First-principles data

Cu2Sb-type diiron arsenide by r2SCAN+rVV10 → density of states within about 0.2 eV of the Fermi energy 0.679 states/eV per atom, DOS spin polarization near E_F -35.13 %, max. atomic spin moment m_s 2.885 μ_B; vs measured: ordered moment = 2.05 μB (Cu2Sb type, for Fe, site M(II))
(11-20)-oriented rhombohedral TaHfC2 surface (#166), 6.4 Å slab by DFT (PBEsol) → density of states within about 0.2 eV of the Fermi energy 0.428 states/eV per atom
TiSi (titanium monosilicide), film, in (010) orientation,, thickness ≈ 10 Å, Zr substituted for the outermost Ti by SCAN → density of states within about 0.2 eV of the Fermi energy 0.576 states/eV per atom
B20 MnSi (P213), (001) surface, 8.9 Å film by BLYP → density of states within about 0.2 eV of the Fermi energy 0.534 states/eV per atom, DOS spin polarization near E_F -43.50 %, max. atomic spin moment m_s 2.849 μ_B